According to HSE06, Be incorporated on the Ga sublattice in beta-Ga2O3 (C2/m) (charge +1, spin 1, on the Ga site with 4 O at a mean 1.84 Å, about C1 symmetry, nucleus: Ga with 4 O at 1.83 to 1.87 Å, 5.13 Å from the atom with the most spin) (remark: a lower, rearranged state exists) has a quadrupole coupling eQVzz/h of ⁶⁹Ga of 20.5 MHz, a field-gradient asymmetry η of 0.70, a net spin on the atom (in its Voronoi cell) of -0.003 electrons, a net s spin on the atom (in its PAW sphere) of -0.001 electrons, a net p spin on the atom (in its PAW sphere) of -0.003 electrons and a net d spin on the atom (in its PAW sphere) of 0.001 electrons.